{"compound": "chlorine-on-oxygen substitutional defect in amorphous indium-gallium-zinc oxide (In:Ga:Zn molar ratio of 3:1:1)", "system": "fourfold oxygen site, In–O bonds of 2.10, 2.18, 2.23 and 2.40 Å before substitution, εF at the CBM, ½Cl2 and ½O2 as references", "method": "r2SCAN meta-GGA", "remark": "a learned potential made the glass; not checked against measurements; one site in one model", "formation energy (charge +1) [eV]": 0.83}
{"compound": "single N-for-O substitution in a low-density model of amorphous InGaZnO4 at 4.75 g/cm³", "system": "O site, pre-defect bonds 1.83/1.85 Å to Ga and 1.90 Å to Zn, EF = EC, vs. ½N2 and ½O2", "method": "HSE06 hybrid DFT", "remark": "a learned potential made the glass; not checked against measurements, and a related check on crystals missed; one site in one model", "formation energy (charge -1) [eV]": 4.37}
{"compound": "Si adatom on Mo(110) precovered with 10.7 O atoms per nm²", "system": "periodic surface cell of 1.12 square nanometres", "method": "r2SCAN+rVV10//rev-vdW-DF2", "remark": "the same calculation in rev-vdW-DF2 missed its lab check on clean surfaces; the layer has a lower arrangement that the search missed", "formation energy (against SiH4(g) and H2(g)) [eV]": -0.39, "change in adsorption energy from the clean surface (positive if weaker) [eV]": 0.80}
{"compound": "Rh(211) with adsorbed CCHCHCCCHO", "method": "RPBE//rev-vdW-DF2", "remark": "the same calculation in rev-vdW-DF2 missed its lab check", "formation energy (against CH4(g), H2O(g) and H2(g)) [eV]": 8.70}
{"compound": "CH adsorbed at the Al-terminated γ-TiAl(110) surface", "method": "optB88-vdW//rev-vdW-DF2", "remark": "the same calculation in rev-vdW-DF2 missed its lab check", "formation energy (against CH4(g) and H2(g)) [eV]": 0.67}
{"compound": "CCHO adsorbed on Ir(111)", "method": "optB88-vdW//rev-vdW-DF2", "remark": "the same calculation in rev-vdW-DF2 missed its lab check", "formation energy (against CH4(g), H2O(g) and H2(g)) [eV]": 2.60}
{"compound": "chlorine-on-oxygen substitutional defect in amorphous indium-gallium-zinc oxide (In:Ga:Zn molar ratio of 1:3:6)", "system": "EF = EC, μ = ½E(Cl2) and ½E(O2), site with original d(O–Ga) = 1.83 Å, d(O–Zn) = 2.04 Å, d(O–In) = 2.13 Å", "method": "HSE06 (relaxed in HSE06)", "remark": "a learned potential made the glass; not checked against measurements; one site in one model", "formation energy (charge +1) [eV]": 1.39, "formation energy (charge -1) [eV]": 2.34}
{"compound": "AlHCl adsorbed on Al/Ir-terminated IrAl(110)", "method": "RPBE//rev-vdW-DF2", "remark": "the same calculation in rev-vdW-DF2 missed its lab check; a bond is so stretched that an adsorbate may be little more than its pieces", "formation energy (against Al(s) and HCl(g)) [eV]": -3.03}
{"compound": "Ru(0001) with adsorbed HCOO", "method": "r2SCAN+rVV10//rev-vdW-DF2", "remark": "the same calculation in rev-vdW-DF2 missed its lab check", "formation energy (against H2O(g), CH4(g) and H2(g)) [eV]": 0.73}
{"compound": "an O vacancy near the interface of nitrided SiO2 on the polar faces of 4H-SiC", "system": "5.5 Å into the amorphous SiO2 from interface 1, the Si face, (0001), of 4H-SiC against nitrided SiO2, at a site bonded to 2 Si, Fermi level at the VBM of 4H-SiC, against O2 molecules", "method": "r2SCAN meta-GGA", "remark": "one site in one model; not converged with the cell's size; not checked against measurements", "formation energy (charge +2) [eV]": 6.34, "formation energy (charge +1) [eV]": 6.87}
{"compound": "SiBrCl2 on a C54 TiSi2(131) surface terminated by both Si and Ti atoms (indexed with a < b < c)", "method": "RPBE//rev-vdW-DF2", "remark": "the same calculation in rev-vdW-DF2 missed its lab check", "formation energy (against HCl(g), SiH4(g), HBr(g) and H2(g)) [eV]": -3.24}
{"compound": "adsorbed MoF on tetragonal MoSi2(112) (Si termination, 12.1 F/nm² preadsorbed)", "system": "periodic surface cell of 1.24 square nanometres", "method": "rev-vdW-DF2", "remark": "this method missed its lab check on clean surfaces; the surface itself rearranges; may include a further rebuilding of the surface", "formation energy (against Mo(s), HF(g) and H2(g)) [eV]": -0.31}
{"compound": "an O vacancy near the interface of Al2O3 on cation-terminated In0.5Ga0.5As(001)", "system": "0.0 Å into the amorphous Al2O3 from interface 2, the lower cation-terminated (001) face of In0.5Ga0.5As against Al2O3, at a site bonded to 1 Al + 1 Ga + 1 In, Fermi level at the VBM of In0.5Ga0.5As, against O2 molecules", "method": "HISS", "remark": "one site in one model; a lower structure may be missing; not checked against measurements", "formation energy (charge +2) [eV]": 1.03}
{"compound": "interstitial F in non-crystalline In-Zn oxide of metal ratio In:Zn = 1:1", "system": "at a site where it rests at charge -1 as a fluoride ion, with F bonded to Zn at 2.15 Å, In at 2.17 Å, Zn at 2.29 Å, Zn at 2.42 Å, Fermi level at the conduction band minimum, against ½F2", "method": "DD-PBE0", "remark": "a learned potential made the glass; not checked against measurements; one site in one model", "formation energy (charge -1) [eV]": -2.99}
{"compound": "SiHN(CH3)2 adsorbed on Si-terminated HfSi(210) (axes b < c < a)", "method": "optB88-vdW//rev-vdW-DF2", "remark": "the same calculation in rev-vdW-DF2 missed its lab check", "formation energy (against CH4(g), NH3(g), SiH4(g) and H2(g)) [eV]": 0.11}
{"compound": "CH3CH2CHCH/PtSi(011), Si-terminated, axes b < a < c", "method": "optB88-vdW//rev-vdW-DF2", "remark": "the same calculation in rev-vdW-DF2 missed its lab check", "formation energy (against CH4(g) and H2(g)) [eV]": 2.49}
{"compound": "H_i point defect near the interface of a-HfO2 on a-SiO2", "system": "within amorphous HfO2, 3.8 Å off interface 1, attached to 1 O in charge state q = +1, to 3 Hf in charge state q = -1, electron chemical potential at the VBM of a-HfO2, H2 molecules as reference", "method": "r2SCAN meta-GGA", "remark": "one site in one model; not checked against measurements", "formation energy (charge +1) [eV]": -2.74, "formation energy (charge 0) [eV]": 2.34, "formation energy (charge -1) [eV]": 3.49}
{"compound": "interstitial O2 in amorphous In-Ga-O (In:Ga = 1:1)", "system": "void-edge site that at charge 0 holds end-on triplet O2, distal O not bonded to a metal, proximal O 2.44 Å from In, EF at the conduction band bottom, measured against gas-phase O2", "method": "HSE06 hybrid DFT", "remark": "a learned potential made the glass; not checked against measurements, and a related check on crystals missed; without dispersion; one site in one model", "formation energy (charge 0) [eV]": 1.32, "formation energy (charge -1) [eV]": 0.20, "formation energy (charge -2) [eV]": -0.30}
{"compound": "interstitial Cl in amorphous In-Ga oxide (In:Ga = 1:5)", "system": "at a site where it rests at charge -1 as a chloride ion, with Cl bonded to Ga at 2.43 Å, Fermi level at the conduction band minimum, against ½Cl2", "method": "DD-PBE0", "remark": "a learned potential made the glass; not checked against measurements; one site in one model", "formation energy (charge -1) [eV]": -1.99}
{"compound": "cyclo[CH(O)CH2CHCHCHCH2CH2CH](ads) on Cu(111)", "method": "RPBE//rev-vdW-DF2", "remark": "the same calculation in rev-vdW-DF2 missed its lab check", "formation energy (against H2O(g), CH4(g) and H2(g)) [eV]": 12.27}
{"compound": "interstitial F in amorphous In-Ga oxide (In:Ga = 2:1)", "system": "at a site where it rests at charge -1 as a fluoride ion, with F bonded to In at 2.25 Å, In at 2.25 Å, In at 2.42 Å, Fermi level at the conduction band minimum, against ½F2", "method": "HISS", "remark": "a learned potential made the glass; not checked against measurements; one site in one model", "formation energy (charge -1) [eV]": -3.86}
{"compound": "interstitial F in amorphous In-Ga-Zn oxide (In:Ga:Zn = 1:2:1)", "system": "at a site where it rests at charge -1 as a fluoride ion, with F bonded to Ga at 2.10 Å, In at 2.23 Å, In at 2.26 Å, Fermi level at the conduction band minimum, against ½F2", "method": "HSE06 (relaxed in HSE06)", "remark": "a learned potential made the glass; not checked against measurements; one site in one model", "formation energy (charge -1) [eV]": -3.09}
{"compound": "Ta(CH3OH)(CH3O)2N adsorbed on N-terminated ε-TaN(10-11)", "method": "RPBE//rev-vdW-DF2", "remark": "the same calculation in rev-vdW-DF2 missed its lab check", "formation energy (against Ta(s), CH4(g), H2O(g), NH3(g) and H2(g)) [eV]": -0.05}
{"compound": "cyclo[CCH(O)CHCCHCH](ads) on W(110)", "method": "rev-vdW-DF2", "remark": "this method missed its lab check", "formation energy (against H2O(g), CH4(g) and H2(g)) [eV]": 4.93}
{"compound": "Al/Rh-terminated RhAl(110) with adsorbed CCHCHCC", "method": "r2SCAN+rVV10//rev-vdW-DF2", "remark": "the same calculation in rev-vdW-DF2 missed its lab check", "formation energy (against CH4(g) and H2(g)) [eV]": 8.28}
{"compound": "an O vacancy near the interface of amorphous Al2O3 on amorphous InGa3Zn2O8", "system": "2.4 Å into the amorphous InGa3Zn2O8 from interface 1, at a site bonded to 2 Ga + 2 Zn, Fermi level at the VBM of amorphous InGa3Zn2O8, against O2 molecules", "method": "HSE06 hybrid DFT", "remark": "one site in one model; includes a wider rearrangement of the stack; not converged with the cell's size; not checked against measurements", "formation energy (charge +1) [eV]": 1.36, "formation energy (charge 0) [eV]": 3.72}
{"compound": "interstitial hydrogen close to the interface of a-HfO2 on 1L MoS2", "system": "4.3 Å into the amorphous HfO2 from interface 1, bonded to 1 Hf + 1 O at charge +1, bonded to 2 Hf at charge -1, Fermi level at the VBM of monolayer MoS2, against H2 molecules", "method": "HISS", "remark": "one site in one model; not checked against measurements", "formation energy (charge +1) [eV]": -2.31, "formation energy (charge 0) [eV]": 2.77}
{"compound": "surface-bound PO on silicon-terminated NiSi2(111)", "method": "r2SCAN+rVV10//rev-vdW-DF2", "remark": "the same calculation in rev-vdW-DF2 missed its lab check", "formation energy (against H2O(g), PH3(g) and H2(g)) [eV]": -1.07}
{"compound": "Mo(N(CH3)2)(NH3) adsorbed on Mo/N-terminated β-Mo2N(001)", "method": "optB88-vdW//rev-vdW-DF2", "remark": "the same calculation in rev-vdW-DF2 missed its lab check", "formation energy (against Mo(s), CH4(g), NH3(g) and H2(g)) [eV]": 0.75}
{"compound": "O vacancy near the amorphous Al2O3/amorphous InGaZnO4 interface", "system": "at a depth of 6.6 Å in amorphous InGaZnO4 from interface 2, with 2 Ga, 1 In and 1 Zn nearest neighbors, EF = E_VBM of a-InGaZnO4, relative to molecular O2", "method": "HSE06 hybrid DFT", "remark": "one site in one model; a lower structure may be missing; not checked against measurements", "formation energy (charge +2) [eV]": -2.05}
{"compound": "interstitial O near the interface of HfO2/SiO2 on Si(110)", "system": "0.7 Å into the amorphous SiO2 from interface 3, the second interface of SiO2 with HfO2, bonded to 1 Hf + 1 O at charge 0, bonded to 3 Hf at charge -2, Fermi level at the VBM of Si, against O2 molecules", "method": "HISS", "remark": "one site in one model; a lower state of another sort isn't counted; not checked against measurements", "formation energy (charge 0) [eV]": 1.91, "formation energy (charge -1) [eV]": 0.88}
{"compound": "Al/Ni-terminated NiAl(110) with adsorbed CH3C(CH2)NC(CH3)N", "method": "optB88-vdW//rev-vdW-DF2", "remark": "the same calculation in rev-vdW-DF2 missed its lab check", "formation energy (against CH4(g), NH3(g) and H2(g)) [eV]": 4.56}